DFT results

BaAgInTe3 (space group P21/m) by r2SCAN+rVV10 → volume per atom 32.3 A^3/atom
C16H10Fe2N2O5S (space group P-1) by r2SCAN+rVV10 → volume per atom 11.4 A^3/atom
ScCo3Ga2 (space group P6/mmm) by r2SCAN → volume per atom 14.0 A^3/atom
Ta2NbTe6 (space group C2/m) by r2SCAN+rVV10 → volume per atom 26.8 A^3/atom